Computed values

Compound & Case & Theory & Remark & Result \\
\hline
2×1-reconstructed (100) face of silicon with one hydrogen atom chemisorbed on every dimer atom & band of the antisymmetric C-H stretch of CH3 bonded to Si (6 modes per cell) at the reacting site after the step Si-H* + SiMe3(NMe2) → Si-SiMe3* + HNMe2, in-plane cell area of 1.2 nm² & rev-vdW-DF2 & not checked against measurements; the product may have lower forms & absolute IR intensity A per cell (E-field perpendicular to the surface) 14 km/mol \\
amorphous SiO2 surface bearing 4.1 OH groups per nm² & inhibitor layer of trimethoxy(propyl)silane (bound by Si(nPr)(OMe)3 + H* → SiC5H13O2* + CH4O), A = 1.45 nm² per cell & ωB97M-V//r2SCAN+rVV10 & r2SCAN+rVV10 missed its lab check on layers' densities and losses; one patch of a glass that a learned potential made; the slab has a lower form; this layer may not form & saturation coverage θ_sat (filled until no sites remain or further molecules gain over 0.6 eV less than the first) 2.8 molecules per nm² \\
gas-phase ligand exchange between BBr3 and BH3 to form BHBr2 and BH2Br & - & ωB97M-V//ωB97X-D3(BJ) & not checked against measurements & ΔH_TS (298 K, singlet, step 1 of 2, vs. separated reactants) -11.2 kJ mol⁻¹ \\
interstitial F in amorphous In-Zn oxide (In:Zn = 1:5) & mean over sites, Fermi level at the conduction band minimum, against ½F2 & HSE06 & a learned potential made the glass; not checked against measurements & energy of formation for charge state -1 -3.04 eV \\